DFT results

formula, case, method, spin moment inside the atomic spheres of the titanium at 103.02 fs [μ_B], spin moment inside the atomic spheres of the titanium at 130.84 fs [μ_B]
bare C54-TiSi2(001), "recoil ejection of Ti from the surface, Ti given 7.239 eV along the outward surface normal, 2 Ti-Ti and 8 Ti-Si bonds to the rest of the surface, Δz = 0.07 Å below the highest atom, 1.57 nm² cell, 0 K, single run", r2SCAN molecular dynamics, 2.38, 2.43